First-principles data

| crystal | space group | case | method | remark | result |
|---|---|---|---|---|---|
| SnGeS3 | P21/c | sheet, 2 layers | rVV10 | - | electron effective mass 0.77 m0 |
| ZrTiCoGe | Pmc2₁, no. 26 | - | PET-OMat-S (machine-learned potential) | - | isotropic shear modulus μ (Hill approximation) 59.25 GPa; Young's modulus (Voigt–Reuss–Hill average) 155.2 GPa; maximum zone-centre vibrational frequency of the computational cell 260.0 cm⁻¹; ν_VRH 0.309; isotropic aggregate V_P 5.606 km s⁻¹; polycrystalline shear wave velocity 2.945 km s⁻¹ |
| MnFe2Si | Fm-3m | Au substituting for Fe, 1 in 16 | PBEsol | - | substitution energy E_sub 2.19 eV |
| hcp Al | P63/mmc | (10-11) surface, 6.5 Å film | HSE06 | - | density of electronic states g(E) within roughly 0.2 eV on either side of the Fermi level 0.341 states/eV per atom |
| AlN | R3m, no. 160 | C_N (site 2 of 5), substitution level 1/35 | PBEsol+D4 | - | substitution energy E_sub 5.24 eV |
| Rb2AgNiF6 | Fm-3m | (110) surface, 5.9 Å film | PBEsol | - | surface energy 0.41 J/m2 |
| Sn₆SiO₈ | I-4m2, no. 119 | Li_Sn, substitution level 1/12 | r2SCAN | doubtful | calculated widest band gap in the vicinity of the Fermi level 1.169 eV |
| ScNiP | Pnma, no. 62 | (1 0 0) surface, 6.3-Å-thick slab | r2SCAN | - | WF 4.52 eV |